DFT results

a-InGaZnO (In:Ga:Zn = 2:1:1), In atom (neighbours O at 2.04, 2.08, 2.10 and 2.34 Å; H at 1.88 Å; nearest metal Ga at 3.14 Å; 1.88 Å from the defect) at an O vacancy holding two H (charge +2; as one H on metal and a hydroxyl; the missing O was bonded to 4 In; nearest metals In at 2.0 Å, In at 2.3 Å, In at 2.4 Å, In at 2.7 Å and In at 3.6 Å) by r²SCAN ΔSCF (remark: not checked against measurements; a learned potential made the glass; without the cell's charged background, about 0.2 eV higher per unit of positive charge) -> core-level In 3d binding-energy shift (relative to its element's mean in the defect-free film) 0.15 eV
trigonal tellurium (space group P3_121), substitutional F dopant (F_{Te}) by r²SCAN+rVV10 with HSE06 band edges (remark: an unsure finite-size correction; a charge may not be stable; this method missed its lab check on levels) -> zero phonon line (electron capture at charge 0) 0.35 eV, relaxation energy (electron capture at charge 0) 0.20 eV, mean phonon energy (electron capture at charge 0) 10 meV, lower bound on the Huang Rhys factor (electron capture at charge 0) 19.8, classical barrier to nonradiative capture (electron capture at charge 0) 0.03 eV
reaction Ti(CH3)2Cp2* → Ti(CH3)Cp2* + CH3* on Si-terminated C54-TiSi2(111) by rev-vdW-DF2 (remark: this method missed its lab check; the barrier may be too low, as DFT didn't follow the whole path) -> activation barrier from the adsorbed reactant 0.13 eV, energy of the transition state relative to the gas-phase reactant -0.54 eV
a-InGaZnO (In:Ga:Zn = 1:2:1), O atom (bonded to 2 Ga and 2 Zn; 3.50 Å from the defect) at interstitial H (charge +1; as a hydroxyl; nearest metals Ga at 2.4 Å, Ga at 2.4 Å, Zn at 2.4 Å, Ga at 2.7 Å and Zn at 2.8 Å) by r2SCAN (remark: not checked against measurements; a learned potential made the glass; without the cell's charged background, about 0.2 eV higher per unit of positive charge; with the core hole its sign may differ) -> initial-state O 1s binding-energy shift (relative to its element's mean in the defect-free film) 0.27 eV, initial-state O 1s binding-energy shift (relative to the same atom without the defect) 0.27 eV
melt-quenched amorphous InGaZnO4 (quench rate 270 K/ps), Zn atom (neighbours O at 1.99, 2.00, 2.05 and 2.05 Å; nearest metal Zn at 2.94 Å), non-defective cell, melt-quench realization 4 by LAK ΔSCF on r²SCAN geometries (remark: not checked against measurements; a learned potential made the glass) -> core-level Zn 2p binding-energy shift (relative to its element's mean in the defect-free film) 0.11 eV
aqueous oxidation of the Si-H bond of Si-H on the dimer of a nine-atom cage cut from Si(100) and capped with H (a cluster model of silicon) by peracetic acid, +3 explicit H2O, 1 M etchant, 1-step oxidation by PBE0-D3(BJ)/SMD//B3LYP-D4 (remark: this method missed its lab check) -> Gibbs energy of the reactant complex relative to the separated reactants (25 °C) 23.1 kJ/mol, Gibbs energy of the transition state relative to the separated reactants (Si-O forms, H-O forms, Si-H breaks, O-O breaks and 2 H transfers, 25 °C) 107.1 kJ/mol, Gibbs energy of the product complex relative to the separated reactants (25 °C) -386.8 kJ/mol
bare Si(100), with buckled dimers (p(2×2)), Si atom (in C2H6ClSi; bonded to 2 C and Cl, and to Si of the surface) of reacted SiMe2Cl2 (split into C2H6ClSi (on Si) and Cl (on Si)), coverage 0.85 per nm² by PBEsol ΔSCF on r²SCAN+rVV10 geometries (remark: its lab check passed, but had no case like this; other products may be lower) -> core-level Si 2p3/2 binding energy (from the vacuum level of the adsorbate-free surface, calibrated to one measured line) 105.72 eV, core-level Si 2p3/2 binding-energy shift (relative to the substrate's own line) 1.38 eV
Al,Ti-codoped polar orthorhombic (Pca2_1) HfO2 with Al on 12.5% and Ti on 6.25% of the cation sites and compensating vacancies on 3.12% of the O sites, zero stress, single Hf26Al4Ti2O62 SQS, single domain, axis 1 ∥ long axis, axis 3 ∥ P (fluorite reference) by r2SCAN (remark: not checked against measurements; the polar phase is strongly distorted) -> piezoelectric constant e33 -2.09 C/m², piezoelectric constant e31 -2.38 C/m², piezoelectric constant e32 -1.57 C/m², piezoelectric constant e15 -0.36 C/m², piezoelectric constant e24 0.77 C/m²
transition state in the aqueous cleavage of the Mo-O bond of MoO2(OH)-OMoO2OH (a cluster model of MoO3) by water, 3 further explicit waters, in pure water, hydrolysis; at this point: Mo-O breaks by ωB97M-V/SMD//B3LYP-D4 -> Mo-O Wiberg bond order (bond to the leaving group) 0.07, intrinsic atomic orbital charge on the central Mo 1.95 e, intrinsic atomic orbital charge on the leaving O -0.75 e
interstitial H in amorphous In-Ga-Sn oxide (In:Ga:Sn = 4:1:1), charge -1, as a hydroxyl whose O is bonded to In at 2.16 Å, In at 2.18 Å, In at 2.22 Å, with the next O 2.09 Å from H by r2SCAN (remark: a learned potential made the glass; this method's wavenumbers just missed their lab check) -> harmonic O-H stretch wavenumber 3625 cm-1, O-H bond length 0.971 Å, Bader charge of H 0.58 e
H3O⁺-assisted cleavage of the Si–O bond by HF in water for the Si(OH)F2-OSiH3 cluster model of SiO2, microsolvated by 3 additional H2O, c(preassociated etchant) = 1 mol/L, associative path by r²SCAN-D4/SMD//B3LYP-D4 (remark: this method missed its lab check; the change with temperature is unreliable) -> log10 of the Eyring rate per bond in s⁻¹ (80 °C, 1 mol/L of preassociated etchant) 4.8
bare W(110), inhibitor layer of methanesulfonic acid (bound by MeSO3H → CH3SO3* + ½ H2), 1.48 nm² cell by optB88-vdW//r²SCAN+rVV10 (remark: r2SCAN+rVV10 missed its lab check on layers' densities and losses) -> saturation coverage (until sites run out or further molecules gain over 2.0 eV less than the first) 6.1 molecules per nm²